Calculations on ordered Sn0.2Ge0.7Si0.1 [No. 8] with r²SCAN yield a formation energy per atom of 0.0 eV per atom.
Calculations on CaLiRbSe2 [No. 119] with r²SCAN yield a formation energy per atom of -1.6 eV per atom.